Q: What does WC give for GaAlP₂ [P4̄m2, No. 115] ((1,1) superlattice)?
A: The bulk modulus is 83 GPa.

Task: estimate the DFT (PBE) result for SnHfSrBaO₆ [R3̄m, No. 166] ((2,2) superlattice).
Answer: hole mass (harmonic mean over directions) 1.164 m_e

Task: estimate the DFT (PBE) result for GaNb₆Sb [P4̄m2, No. 115] ((2,2) superlattice).
Answer: formation energy -0.2 eV/atom

Q: What does PBE+D3(BJ) give for a 2D form of Bi₂S₃ (two monolayers in the same orientation, sulfur above sulfur)?
A: The lattice constant a is 3.992 Å, the mean distance to the nearest neighbour is 2.775 Å, the height between the outermost atoms is 16.76 Å and the spacing of the two layers' centres is 10.12 Å.

Q: What does HSE06@PBE give for a sheet of HfS2 (two layers, parallel, S over Hf)?
A: The calculated smallest direct gap is 3.059 eV.

Task: estimate the RPBE result for Fe₂Ru [Fmmm, No. 69] (remark: doubtful: it includes the strain energy of another functional's geometry).
Answer: formation energy 0.1 eV/atom

Q: What does rev-vdW-DF2 give for a 2D form of MoTe₂ (bilayer, 0° twist, Te at the hollow site)?
A: The lattice constant a is 3.549 Å, the mean distance to the nearest neighbour is 2.737 Å, the height between the outermost atoms is 10.71 Å and the spacing of the two layers' centres is 7.084 Å.

Task: estimate the r2SCAN meta-GGA result for SnGe₂ [Imma, No. 74].
Answer: density of states within about 0.4 eV of the Fermi level 0.088 states/eV per atom

Q: What does PET-OMat-S (machine-learned potential) give for EuIn2Ge2 [P4mm]?
A: The formation energy is -0.2 eV/atom.

Task: estimate the EAM (force field) result for MoTaZr [Cmme, No. 67] ((2,2) superlattice) (remark: doubtful: it relaxed to a cell whose proportions differ from the given one's by over 8%).
Answer: shear modulus (Hill average) 62.67 GPa, Young's modulus (Hill average) 167.9 GPa, Poisson's ratio (Hill average) 0.340, longitudinal speed of sound in a polycrystal 4.859 km/s, transverse speed of sound in a polycrystal 2.394 km/s and elastic Debye temperature 301.9 K

Task: estimate the DFT (PBE) result for Mo₂ZrHfN₄ [P6̄m2, No. 187] ((1,1) superlattice).
Answer: formation energy -0.9 eV/atom

Task: estimate the DFT (PBE) result for NiPtSiGe [P2₁, No. 4] ((2,2) superlattice) (remark: doubtful: it includes the strain energy of another functional's geometry).
Answer: formation energy -0.4 eV/atom

Task: estimate the DFT (PBE) result for NbN [I4₁md, No. 109].
Answer: formation energy -1.1 eV/atom
Experimentally, NbN (phase not stated) has a formation enthalpy of -235.1 kJ/mol (298 K).

Q: What does GW (G₀W₀@PBE) give for rock-salt LiCl [Fm3̄m, No. 225]?
A: The calculated band gap is 8.8 eV.
Measurements on LiCl (Fm-3m) find a band gap of 9.4 eV (rock salt, mostly low-temperature values).

Q: What does DFT (PBE) give for Ti6AlInC2 [P4/mmm] (1 + 1 superlattice)?
A: The density of states within about 0.4 eV of the Fermi level is 0.690 states/eV per atom.

Q: What does DFT (PBEsol) give for Hf₂CN [P6̄m2, No. 187]?
A: The volume is 12 Å³/atom.

Q: What does optB88-vdW give for SnAuLu [P6₃mc, No. 186]?
A: The formation energy is -0.7 eV/atom.

Task: estimate the rSCAN result for TiNbRu2 [P4/mmm].
Answer: density of states within about 0.4 eV of the Fermi level 0.650 states/eV per atom

Q: What does GFN1-xTB (tight binding) give for WSeS [P-3m1] (2 + 2 superlattice)?
A: The hole mass (harmonic mean over directions) is 0.727 m_e.

Q: What does r2SCAN meta-GGA give for TaYSi₂ [Pmc2₁, No. 26]?
A: The volume is 18 Å³/atom.

Task: estimate the vdW-DF result for Ta₂WNbS₃Te₃Se₂ [P3m1, No. 156] ((2,2) superlattice).
Answer: calculated band gap 0.0 eV

Q: What does DFT (PBEsol) give for TaPbS2 [P63/mmc]?
A: The volume is 21 Å³/atom.

Q: What does HSE06 hybrid DFT give for a sheet of Al2SeS (two layers, parallel, Se over Al) (remark: doubtful)?
A: The electron affinity is 3.9 eV.

Q: What does DFT-LDA give for a 2D form of TaS₂ (parallel bilayer, S-on-Ta stacking)?
A: The work function is 5.3 eV.

Q: What does optB88-vdW give for Zr₂TiHfN₄ [Pmm2, No. 25] ((2,2) superlattice) (remark: doubtful: it includes the strain energy of another functional's geometry)?
A: The formation energy is -1.9 eV/atom.

Q: What does PBE+D3(BJ) give for a 2D form of Ga₂TeSe (parallel bilayer, Te-on-Ga stacking)?
A: The calculated smallest direct gap is 0.947 eV.

Q: What does AM05 give for NbTiZrN₃ [P3m1, No. 156]?
A: The density of states within about 0.4 eV of the Fermi level is 0.389 states/eV per atom.

Task: estimate the PBE+D3(BJ) result for a 2D form of ZrS₂ (parallel bilayer, S-on-Zr stacking).
Answer: electron affinity 5.5 eV

Q: What does PBE+D3(BJ) give for ZrSnS4 [P2/m]?
A: The lattice constant a is 5.741 Å, the lattice constant b is 3.640 Å, the lattice constant c is 6.403 Å, the density is 4.199 g/cm³, the mean distance to the nearest neighbour is 2.557 Å and the β of the conventional cell is 91.96 °.

Task: estimate the DFT-LDA result for a 2D form of CrPI (2L, θ = 180°, P-over-hollow registry).
Answer: density of states within about 0.2 eV of the Fermi level 0.695 states/eV per atom, spin polarisation near the Fermi level 68.49 %, largest spin moment on one atom 2.091 μB and binding energy of the two layers 0.523 J/m²

Task: estimate the DFT (PBEsol) result for Zr₂CaBaO₆ [Amm2, No. 38].
Answer: volume 14 Å³/atom

Q: What does r2SCAN meta-GGA give for Li₂Rb₂SeS [P2₁/m, No. 11] ((4,4) superlattice)?
A: The mean distance from Se to its 4 nearest neighbours is 2.655 Å and the mean distance from S to its 4 nearest neighbours is 2.560 Å.